DFT results

Task: estimate the LAK with a full core hole on r2SCAN geometries result for an O atom (neighbours In at 2.18 Å (which has 5 O), In at 2.22 Å (5 O), In at 2.26 Å (6 O), In at 2.27 Å (5 O)) in InGaZnO₄ quenched into the amorphous state at 270 K ps⁻¹ (melt-quench model no. 8, without defects, 1 eV smearing, energy calibration from the experimental ZnO peak position) (remark: such values missed their lab check; a learned potential made the glass).
Answer: onset of the O K-edge absorption (where the cross-section reaches 0.25 Mb) 531.30 eV, centroid of the O K-edge absorption (over 528 to 548 eV) 538.06 eV, peak energy of the O K-edge absorption (1st of 3 peaks) 533.1 eV, peak energy of the O K-edge absorption (2nd of 3 peaks) 537.2 eV and peak energy of the O K-edge absorption (3rd of 3 peaks) 547.3 eV

Task: estimate the HSE06 on r2SCAN geometries result for Fe replacing Ge at a full screw dislocation in germanium (Fd3̄m) (Burgers vector 1/2⟨110⟩, line along ⟨110⟩, core structure: glide set, reconstructed with a double period, one defect per 16.1 Å of line) (remark: the same calculation in r2SCAN missed its lab check in Si; an electronic state is unsure).
Answer: binding energy to the dislocation (positive if they attract, charge -1) 0.89 eV and binding energy to the dislocation (positive if they attract, charge 0) 1.05 eV

Task: estimate the DD-r2SCAN result for silver replacing aluminum in aluminum nitride (total spin moment of 1 μB in the -1 charge state and 0 μB in the -2 charge state).
Answer: transition level above valence band (-1/-2) 2.92 eV and transition level below conduction band (-1/-2) 3.73 eV

Task: estimate the RPBE//rev-vdW-DF2 result for HCOOH* dissociating to HCO* + OH* on Rh(111) carrying 1.9 preadsorbed (EtCp) per square nanometre (supercell area of 1.57 nm²) (remark: any barrier to entering the layer is left out).
Answer: energy of the transition state relative to the gas-phase reactant 0.55 eV

Task: estimate the HSE06 on r2SCAN geometries result for an In atom (bonded to 5 O and 1 H; to 6 O without the defect; 2.02 Å from the defect) at an O vacancy holding one H (charge +1; as H on metal; the missing O was bonded to 1 In, 1 Ga and 1 Zn; nearest metals Ga at 1.7 Å, In at 2.0 Å, Zn at 3.2 Å, Ga at 3.2 Å and In at 3.7 Å) in a-In–Ga–Zn–O with cation ratio In:Ga:Zn = 3:2:1 (remark: such values missed their lab check, which had only other elements; a learned potential made the glass; includes a lasting rearrangement of the glass).
Answer: quadrupole coupling C_Q of ¹¹⁵In 235 MHz

Q: What does PBEsol on HSE06 geometries give for a pair made of yttrium replacing zirconium and lanthanum replacing zirconium in monoclinic zirconia (charge -1, spin 1/2, about C1 symmetry, nucleus: Y with 7 O at 2.16 to 2.48 Å, part of the defect, 2.17 Å from the atom with the most spin) (remark: this charge is never the stable one; the isotropic part lacks core polarization)?
A: The isotropic ⁸⁹Y hyperfine coupling a is 5.22 MHz and the axial ⁸⁹Y hyperfine coupling b (A∥ = a + 2b) is -0.56 MHz.

Task: estimate the r2SCAN+rVV10 result for the band of the Si-O stretch of OH bonded to Si (mixed with the bend of OH bonded to Si; motion of the slab's own bonds; 5 modes per cell) at the reacting site after the step Hf-O-H* + AlMe3 → Hf-O-AlMe2* + CH4 (earlier: HfCl4 binds at O-H and loses Cl as HCl, then H2O replaces the grafted group's Cl with OH, releasing HCl (three times)) on α-cristobalite SiO2(101) with 4.9 single silanols per nm² (1.6 nm² cell) (remark: such values missed their lab check in r2SCAN+rVV10; the product may have lower forms).
Answer: harmonic wavenumber (intensity-weighted mean) 943 cm-1 and harmonic wavenumber with D in place of H 913 cm-1

Task: estimate the HSE06 on r2SCAN geometries result for a Ga atom (bonded to 5 O; 2.96 Å from the defect) at an O vacancy (charge +2; the missing O was bonded to 3 Ga and 1 Zn; nearest metals Ga at 1.9 Å, Ga at 2.3 Å, Zn at 2.5 Å, Ga at 2.8 Å and Ga at 3.0 Å) in amorphous GaZnO_x (Ga/Zn = 5/1) (remark: such values missed their lab check; a learned potential made the glass; includes a lasting rearrangement of the glass).
Answer: quadrupole coupling C_Q of ⁷¹Ga -14.6 MHz

Q: What does RPBE//r2SCAN+rVV10 give for the reaction O-H* + Ti(OiPr)4 → O-Ti(OiPr)3* + iPrOH (first ligand exchange) on chlorinated α-Al₂O₃(0001) with surface densities of 5.1 nm⁻² terminal Cl and 5.1 nm⁻² bridging OH (1.37 nm² supercell) (remark: r2SCAN+rVV10 missed its lab check on barriers; a higher saddle may lie on the way; a lower path may exist; the saddle covers only a later part of the step; the saddle covers only part of the step)?
A: The reverse barrier (largest rise from a minimum to a saddle) is 2.37 eV.

Q: What does PW6B95-D3(BJ)//ωB97X-D3(BJ) give for the reactant complex of the gas-phase abstraction Ir(Me-amd)(CO)2 + H → Ir(CH3NC(CH3)NCH2)(CO)2 + H2 (doublet; Me-amd: N,N'-dimethylacetamidinate) (remark: not checked against measurements)?
A: The enthalpy at 298 K relative to the separated reactants is -132.2 kJ/mol.

Task: estimate the DFT-PBEsol result for antipolar orthorhombic Pbca HfO₂ with a scandium cation fraction of 6.25% and a compensating oxygen-vacancy concentration of 1.56% of O sites (epitaxially strained to the (001) plane of the polar phase at +2% biaxial strain, in its own lowest-energy orientation, single Hf₃₀Sc₂O₆₃ SQS) (remark: not checked against measurements).
Answer: energy relative to the polar Pca21 film -23.3 meV per formula unit

Task: estimate the hybrid DFT (HSE06) result for Ge on Si's site next to Pt on Si's site in diamond cubic Si (Fd-3m) (net spin 0 μB at charge 0 and 1 μB at charge -1) (remark: the spin is unsure; the pair isn't bound at some charges; the carrier changes its orbital on the way; from an extrapolated curve; such barriers missed their lab check, and real ones can be far lower).
Answer: classical capture barrier from the configuration-coordinate curves (electron capture at charge 0) 0.01 eV

Q: What does DFT (r2SCAN) give for Cl on Se's site next to N on Se's site in zinc-blende ZnSe (F-43m) (in its lowest form at each charge) (remark: not checked against measurements)?
A: The lowest principal value of the elastic dipole (positive if it expands the crystal) (charge 0) is -11.1 eV, the middle principal value of the elastic dipole (positive if it expands the crystal) (charge 0) is -10.9 eV and the highest principal value of the elastic dipole (positive if it expands the crystal) (charge 0) is -7.7 eV.

Task: estimate the RPBE on rescaled r2SCAN geometries result for an excess hydrogen atom in a-W₂C (highest transition state along the easiest infinite diffusion path in a single cell, W neighbor distances 1.76/1.78/2.08 Å, no ZPVE) (remark: not checked against measurements; for H in metallic glasses such barriers are mostly above the measured ones; a learned potential made the glass).
Answer: activation energy of permeation (per atom, from H2 gas) 0.87 eV and activation energy of diffusion 0.71 eV

Task: estimate the PBEsol ΔSCF on r2SCAN geometries result for Ta on Hf's site next to Zr on Hf's site in monoclinic HfO2 (P21/c) (charge +1, atom: Ta with 7 O at 1.94 to 2.21 Å, part of the defect) (remark: such values missed their lab check, which had only other elements; the frozen core may make Ta's shifts 10 to 20% too large).
Answer: core-level Ta 4f binding-energy shift (relative to Ta on Hf's site at charge +1) -0.02 eV

Task: estimate the rev-vdW-DF2 result for Al(CH₃)₃Br adsorbed on the Al-terminated Al₃Ta(110) surface pre-covered by 8.6 C nm⁻² (supercell area of 1.4 nm²) (remark: the surface itself rearranges; the layer rearranges into a lower form than its reference; may include a further rebuilding of the surface).
Answer: shortest bond from adsorbate Br to surface Al 2.56 Å, shortest bond from adsorbate C to surface Al 2.04 Å, Al-Br bond length within the adsorbate 2.49 Å and longest Al-C bond length within the adsorbate 2.26 Å